Computed values

In experiments on unstrained AgI (wurtzite, P63mc), the band gap is 2.8 eV (300 K). When tetragonal AgI [P4/nmm, No. 129] (+3% (001) biaxial strain, out-of-plane dimension fixed) is calculated with GFN1-xTB (tight binding) (remark: doubtful: it relaxed to a cell whose proportions differ from the given one's by over 8%), the computed smallest valence-to-conduction band gap at the same k-point is 3.069 eV.